DFT results

[PBEsol] Co4 Ga3 Zn1 in P4/mmm: lattice constant a = 2.837 Å, lattice constant c = 11.33 Å, density = 9.293 g/cm³, mean distance to the nearest neighbour = 2.438 Å, shortest distance between two atoms = 2.418 Å
[r2SCAN] Hg7 Se2 Te5 in Cm, P-for-Se substitution (site 1 of 2), 1 in 6: lattice constant a = 7.874 Å, lattice constant b = 4.544 Å, lattice constant c = 26.30 Å, mean distance from the doped site to its 4 nearest neighbours = 2.493 Å, change in volume per atom = -1.011 %
[r2SCAN] Ni2 Si2 Zr1 in I4/mmm, vanadium-for-Zr substitution, 1 in 5: lattice constant a = 3.714 Å, lattice constant c = 9.705 Å, mean distance from the doped site to its 16 nearest neighbours = 2.953 Å, change in volume per atom = -1.288 %
[PBEsol] Fe3 Ni4 Pt1 in P1̄: lattice constant a = 3.550 Å, lattice constant b = 4.386 Å, lattice constant c = 6.697 Å, density = 10.88 g/cm³, mean distance to the nearest neighbour = 2.470 Å, mean distance from Fe to its 12 nearest neighbours = 2.516 Å
[r2SCAN] Nb3Au in Pm-3n, Sc substituting for Au, 1 in 8: lattice constant a = 5.232 Å, mean distance from the doped site to its 12 nearest neighbours = 2.934 Å, change in volume per atom = 0.868 %
[r2SCAN] Al1 Si1 Y1 in I4₁md: lattice constant a = 4.108 Å, lattice constant c = 14.43 Å, density = 3.926 g/cm³, mean distance to the nearest neighbour = 2.631 Å, shortest distance between two atoms = 2.381 Å
[r2SCAN] As1 Cu3 S4 in P4̄3m, Si-for-S substitution, 1 in 16: lattice constant a = 5.275 Å, mean distance from the doped site to its 4 nearest neighbours = 2.357 Å, change in volume per atom = 0.816 %
[PBEsol] LaCoGe2, (001) film, about 8 Å thick: lattice constant a = 4.257 Å, lattice constant b = 16.68 Å, mean distance to the nearest neighbour = 2.529 Å, height between the outermost atoms = 6.451 Å
[r2SCAN] As4 Cu1 Hf2 in P4̄m2, Ag-for-Cu substitution, 1 in 4: lattice constant a = 3.732 Å, lattice constant c = 9.355 Å, mean distance from the doped site to its 4 nearest neighbours = 2.540 Å, change in volume per atom = 2.075 %
[PBEsol] Ge2 Mn1 Ni1 Sr1 in I4̄m2: lattice constant a = 4.126 Å, lattice constant c = 10.48 Å, density = 6.449 g/cm³, mean distance to the nearest neighbour = 2.566 Å, shortest distance between two atoms = 2.399 Å
[PBEsol] HfTiSnS6, sheet: lattice constant a = 6.154 Å, height between the outermost atoms = 2.889 Å
[r2SCAN] As2 C2 Nb3 Ti1 in P3m1: lattice constant a = 3.307 Å, lattice constant c = 11.88 Å
[r2SCAN] Ir1 Sn2 in Fm3̄m, Bi-for-Sn substitution, 1 in 16: lattice constant a = 6.391 Å, mean distance from the doped site to its 4 nearest neighbours = 2.823 Å, change in volume per atom = 1.406 %
[r2SCAN] C4 Hf2 Si1 Zr1 in P3m1, Al-for-Si substitution, 1 in 4: lattice constant a = 3.539 Å, lattice constant c = 10.83 Å, mean distance from the doped site to its nearest neighbour = 1.985 Å, change in volume per atom = 0.452 %
[HSE06] Al3 La1 O6 in C2/c: lattice constant a = 10.82 Å, lattice constant b = 8.894 Å, lattice constant c = 6.216 Å
[r2SCAN] Ba2 Ga4 Pt5 in Fmmm: lattice constant a = 5.773 Å, lattice constant b = 10.29 Å, lattice constant c = 15.30 Å
[r2SCAN] Al1 N1 Sc2 in P6₃/mmc: lattice constant a = 3.206 Å, lattice constant c = 14.49 Å
[r2SCAN] C3 N1 Se4 Y8 in R3̄m, Te-for-Se substitution (site 1 of 2), 1 in 8: lattice constant a = 7.514 Å, lattice constant c = 19.74 Å, mean distance from the doped site to its 6 nearest neighbours = 2.990 Å, change in volume per atom = 1.441 %
[r2SCAN] Al2 As2 Ga1 P1 in Imm2: lattice constant a = 3.962 Å, lattice constant b = 11.88 Å, lattice constant c = 5.602 Å, density = 3.834 g/cm³, mean distance to the nearest neighbour = 2.398 Å, shortest distance between two atoms = 2.368 Å
[PBEsol] Hf1 N6 Nb1 Ti4 in P4/mmm: lattice constant a = 3.044 Å, lattice constant c = 12.86 Å
[r2SCAN] Hf1 O6 Ra1 Sn1 Sr1 in F4̄3m: lattice constant a = 8.283 Å
[r2SCAN] Ti5 V8 in R3̄m: lattice constant a = 4.850 Å, lattice constant c = 28.41 Å
[PBEsol] Co4NiCu3 in R-3m, Mn substituting for Co (next to 6 Co and 6 Cu), 1 in 16: lattice constant a = 4.958 Å, lattice constant c = 12.15 Å, mean distance from the doped site to its 12 nearest neighbours = 2.498 Å, change in volume per atom = 0.473 %
[r2SCAN] La1 N2 O1 Ta1 in Fmm2: lattice constant a = 7.899 Å, lattice constant b = 8.223 Å, lattice constant c = 8.145 Å